Computed values

Zn₅MgO₆ [Cm] (+2.4% (001) biaxial strain) was studied in rigid-ion Morse (force field), where its cell volume per atom equals 12 A^3/atom.